Computed values

* an extra O atom in amorphous Ta75Si25, in one cell, at the highest saddle of the easiest endless path, with nearby atoms Ta 2.02, Ta 2.10, Ta 2.19, Ta 2.57 Å away: r2SCAN (remark: a learned potential made the glass) imaginary vibrational frequency of O in the fixed host (lowest of three modes) 202 cm⁻¹, vibrational frequency of O in the fixed host (middle of three modes) 420 cm⁻¹, vibrational frequency of O in the fixed host (highest of three modes) 528 cm⁻¹